compound & space group & functional & result \\
\hline
cesium iron iodide CsFeI$_{3}$ & C2/c & hybrid DFT (HSE06) & calculated E$_{g}$ (direct) 3.46 eV; bandgap calculated with spin–orbit coupling (SOC) 3.16 eV \\
zinc gallium oxide Zn$_{2}$Ga$_{2}$O$_{5}$ & R3m & GW (G0W0 from r2SCAN) & calculated E$_{g}$ (direct) 3.55 eV; spectral weight of the quasiparticle peak at the VBM 0.77; QP renormalization factor Z$_{CBM}$ 0.83; bandgap calculated with spin–orbit coupling (SOC) 3.53 eV; calculated direct band gap with SOC 3.53 eV \\
sodium metaphosphate & P-1 & hybrid DFT (HSE06) & calculated E$_{g}$ (direct) 7.33 eV; bandgap calculated with spin–orbit coupling (SOC) 7.20 eV \\
cesium rubidium sodium bromide CsRbNa$_{2}$Br$_{4}$ & P2/m & hybrid DFT (HSE06) & calculated E$_{g}$ (direct) 5.24 eV; bandgap calculated with spin–orbit coupling (SOC) 5.09 eV; calculated direct band gap with SOC 5.09 eV \\